DFT results

1. In2Ga6P7As (Cm), neutral P vacancy (site 5 of 5), 32-atom cell: r²SCAN mean outward relaxation of the nearest neighbours around the defect -0.095 Å, maximum host-atom displacement 0.759 Å
2. YbCuSb$_2$ (P4/nmm), (100) surface, film 12.9 angstroms in thickness: HSE electronic DOS in a window of about ±0.2 eV centered on the Fermi energy 0.336 states/eV per atom